Simulation summary

PBEsol predicts that MoRuV2 (1 1 0) [Fm-3m] (8.5 Å thick film) has a surface energy of 3.09 J/m2.
PBEsol predicts that ordered Na2S0.5Se0.5 (1 0 1) [P4/mmm] (11.5 Å thick film) has a surface energy of 0.26 J/m2.
PBEsol predicts that ordered Sn0.5Ge0.5Se0.5Te0.5 (11-20) [R3m] (6.3 Å thick film) has a surface energy of 0.44 J/m2.
PET-OMAD-S (machine-learned potential) gives GeMoSi (1 1 0) [I4mm] (9.2 Å thick film) a surface energy of 1.88 J/m2.
r2SCAN gives ordered Sn0.5Si2Ge1.5C (0 1 0) [Cm] (7.3 Å thick film) (remark: doubtful: it includes the strain energy of another functional's geometry) a surface energy of 1.23 J/m2.
SevenNet-l3i5 (machine-learned potential) predicts that ordered Hf0.5Zr0.5O2 (0 1 0) [P2_1/m] (5.4 Å thick film) has a surface energy of 1.48 J/m2.
r²SCAN+rVV10 predicts that FeSi-type AlPt (0 0 1) (9.8 Å thick film) (remark: doubtful: it includes the strain energy of another functional's geometry) has a surface energy of 1.81 J/m2.
PBE gives AlAsBSb (11-20) [R3m] (3.9 Å thick film) a surface energy of 0.12 J/m2.
MACE-MPA-0 (machine-learned potential) gives MoN2Ti (11-20) [P-6m2] (5.7 Å thick film) a surface energy of 2.16 J/m2.
PBEsol predicts that Al2ScTa (1 0 0) [Pmn2_1] (3.8 Å thick film) has a surface energy of 1.81 J/m2.
r2SCAN predicts that the (110) surface of PbSn4SeTe4 [I4mm] (6.4 Å film) (remark: doubtful: it includes the strain energy of another functional's geometry) has a surface energy of 0.09 J/m2.
PBEsol predicts that the (010) surface of HfTiO4 [P21212] (10.1 Å film) has a surface energy of 1.29 J/m2.
revPBE gives CCr2O (11-20) [P-6m2] (8.2 Å thick film) (remark: doubtful: it includes the strain energy of another functional's geometry) a surface energy of 1.69 J/m2.
PET-OMat-S (machine-learned potential) gives NiSi4Ti (11-20) [R-3m] (5.5 Å thick film) a surface energy of 1.45 J/m2.
PBE predicts that GeN2Zn (11-20) [P3m1] (6.4 Å thick film) (remark: doubtful: it includes the strain energy of another functional's geometry) has a surface energy of 1.06 J/m2.
PBEsol predicts that ordered CoGe0.5Si0.5 (0 0 1) [P2_1] (9.0 Å thick film) has a surface energy of 2.22 J/m2.
SevenNet-0+D3(BJ) (machine-learned potential) predicts that the (001) surface of rutile GeO2 [P42/mnm] (4.3 Å film) has a surface energy of 2.24 J/m2.
PBE predicts that ordered RuP0.5As0.5 (1 0 0) [Pmn2_1] (9.6 Å thick film) (remark: doubtful: it includes the strain energy of another functional's geometry) has a surface energy of 1.48 J/m2.
PET-OMat-S (machine-learned potential) predicts that ordered Sc0.5In0.5N (11-20) [R-3m] (6.6 Å thick film) has a surface energy of 1.80 J/m2.
PW91 predicts that Al2NiTa (1 0 0) [I-4m2] (3.8 Å thick film) (remark: doubtful: it includes the strain energy of another functional's geometry) has a surface energy of 1.69 J/m2.
PET-OMat-S (machine-learned potential) gives the (100) surface of HfNiSi2 [Pmn21] (3.8 Å film) a surface energy of 1.39 J/m2.
r²SCAN+D3(BJ)-ATM predicts that ordered Zr0.25Hf0.75O2 (1 0 0) [Cmmm] (10.3 Å thick film) (remark: doubtful: it includes the strain energy of another functional's geometry) has a surface energy of 1.47 J/m2.
LDA predicts that GeSiTi (0 1 0) [Fdd2] (6.4 Å thick film) has a surface energy of 2.06 J/m2.
PET-OMat-S (machine-learned potential) predicts that ordered Mg0.5Zn0.5 (1 0 0) [Pmmn] (4.7 Å thick film) has a surface energy of 0.71 J/m2.
PBE gives the (010) surface of NaLiH4N2 [Fdd2] (10.5 Å film) (remark: doubtful: it includes the strain energy of another functional's geometry) a surface energy of 0.17 J/m2.
r2SCAN predicts that t-HfO2 (1 0 0) (8.9 Å thick film) (remark: doubtful: it includes the strain energy of another functional's geometry) has a surface energy of 1.77 J/m2.
PET-OMAD-S (machine-learned potential) gives Rh (3 1 1) [Fm-3m] (8.0 Å thick film) a surface energy of 2.67 J/m2.
PBEsol predicts that rock-salt BrLi (0 0 1) (16.2 Å thick film) has a surface energy of 0.15 J/m2.
PBEsol predicts that orthorhombic PtSi (0 1 0) [Pnma] (3.6 Å thick film) has a surface energy of 1.39 J/m2.
LDA predicts that cubic InSc3 (1 1 1) (5.2 Å thick film) (remark: doubtful: it includes the strain energy of another functional's geometry) has a surface energy of 1.36 J/m2.
BLYP predicts that the (0001) surface of InCu3O2 [R-3m] (6.5 Å film) (remark: doubtful: it includes the strain energy of another functional's geometry) has a surface energy of -0.02 J/m2.
PBE predicts that Au2BiInSb2 (11-20) [R3m] (7.0 Å thick film) has a surface energy of 0.36 J/m2.